First-principles data

Task: estimate the HSE06 result for Rb$_2$KBiO$_3$ (rubidium potassium bismuth oxide) in No. 198.
Answer: calculated smallest direct gap 4.13 eV, calculated E$_{gap}$ with SO coupling 4.07 eV, crystal density 4.46 g/cc and energy relative to competing phases 15 meV/atom

Q: What does HSE06 give for CuI (copper iodide) in No. 164?
A: The calculated smallest direct gap is 2.97 eV.
Experiment gives CuI (sphalerite, F-43m) a band gap of 2.95 eV (298 K, direct).

Task: estimate the HSE06 result for Mn3In2Cl8 in C2/m.
Answer: calculated smallest direct gap 4.20 eV

Q: What does HSE06 give for ScTaO$_4$ (scandium tantalate) in No. 12?
A: The calculated smallest direct gap is 5.83 eV.

Q: What does HSE06 give for K$_2$Sn$_2$O$_3$ (potassium tin oxide) in No. 134?
A: The calculated smallest direct gap is 1.91 eV and the calculated E$_{gap}$ with SO coupling is 1.89 eV.

Q: What does HSE06 give for triclinic copper tungstate in No. 2?
A: The calculated smallest direct gap is 3.59 eV.

Q: What does HSE06 give for Cu2GeTeSe2 in Cc?
A: The calculated smallest direct gap is 0.73 eV and the calculated E$_{gap}$ with SO coupling is 0.62 eV.

Task: estimate the HSE06 result for IrOsSbTeSeS in No. 4.
Answer: calculated smallest direct gap 1.54 eV and calculated E$_{gap}$ with SO coupling 0.88 eV

Task: estimate the HSEsol result for MgZnBeTe$_3$ (magnesium zinc beryllium telluride) in No. 9.
Answer: calculated smallest direct gap 3.06 eV, calculated E$_{gap}$ with SO coupling 2.69 eV, crystal density 4.88 g/cc and energy relative to competing phases 24 meV/atom

Task: estimate the r2SCAN result for Cs$_2$Zn$_3$S$_4$ (cesium zinc sulfide) in No. 72.
Answer: calculated smallest direct gap 3.45 eV

Task: estimate the HSE06 result for HfZrO$_4$ (HZO) in No. 13.
Answer: calculated smallest direct gap 5.87 eV

Task: estimate the MS2 result for LaCrN$_3$ (lanthanum chromium nitride) in No. 15.
Answer: calculated smallest direct gap 1.62 eV